Computed values

HSE06@PBE run on Al₂AsP in No. 31 finished: computed energy band gap = 2.1 eV